| Crystal | Space group | System | Functional | Result |
|---|---|---|---|---|
| Au-Ag-Sn compound Au4Ag4Sn | #139 | neutral missing Ag atom, 27-atom supercell | GGA-PBEsol | DOS near EF (about ±0.4 eV) 0.290 states/eV per atom |
| Ta11NbSe48I4 | #3 | - | GGA-PBEsol | V/N 26 Å3/atom |